Simulation summary

The (001) surface plane of Ti$_{2}$NbSn (space group P4$_{2}$/mmc) was studied in r²SCAN, where its work function equals 3.84 eV.
Within r²SCAN, La$_{3}$O$_{4}$F (space group R$\bar{3}$m) is found to have a density of 6.40 g/cm³, an energy above competing phases of 4 meV/atom and a cohesive energy of 6.86 eV/atom.
NiMn4O8 (space group C2/m) was studied in r2SCAN+U, where its volume equals 11.2 Å³ per atom.
Hf3In2Ga (space group I4mm) was studied in r²SCAN, where its volume equals 20.8 Å³ per atom.
Within r2SCAN+rVV10, Cu6Ni3W4S20 (space group C2) (remark: the magnetic order is undecided) is found to have a largest atomic moment of 1.25 μB, a magnetisation of 0.04 T and a size of the spin polarisation at Fermi level of 13 %.
YNiHfN3 (space group Pnma) was studied in r²SCAN, where its magnetic moment equals 0.00 μB per atom.
Sc$_{3}$MoN$_{4}$ (space group P2/c) was studied in r²SCAN, where its formation energy equals -1.78 eV per atom.
Within r2SCAN+U, the (100) surface plane of CuFe$_{3}$O$_{6}$ (space group Ia$\bar{3}$) is found to have an ionization energy of 6.63 eV.